Calculated properties

zinc-blende aluminum monophosphide by PET-MAD, harmonic, on a structure that the potential relaxed and DFT didn't (remark: without LO-TO splitting) → top optical phonon 433 cm-1; vs observed: zone-centre TO phonon = 439 cm⁻¹ (sphalerite, 298 K)